When Sr2PdSiC6 (R3m) (wavelength: 800, thickness: 10) is calculated with PBEsol, for the best-conducting or the mean polarisation, the ħω_p of the lowest plasmon (most conductive polarisation or polarisation average) is 16.00 eV.
We ran r2SCAN on Hf2Zr3Si5 (Cmcm) and found that its density ρ is 7.40 g/cm^3, its energy above the convex hull of competing phases is 2 meV/atom, its crystal binding energy relative to isolated atoms is 6.24 eV atom⁻¹ and its density of states at the Fermi level is 0.23 per eV per atom.